At the r²SCAN+rVV10 level, an unsupported (110) nanosheet comprising 6 cationic layers of t-Hf0.5Zr0.5O2 (P42/nmc) (indexed using lattice parameters 3.6, 3.6 and 5.2 Å, alternating planes of hafnium and zirconium, uptake of 2 NH3 per 26 Å² cell on each face) (remark: not checked against measurements; it may have no barrier to the lower form; only metastable) shows an energy above the lowest structure found for this film of 201 meV per cation.
According to r²SCAN+rVV10, a free-standing (101) slab of polar orthorhombic (Pca21) HfO2 with 12 cation layers (polar axis along c, clean surfaces) (remark: not checked against measurements; includes the effect of the field from its faces' net charge; it may have no barrier to the lower form; only metastable) has an energy above the lowest structure found for this film of 79 meV per cation.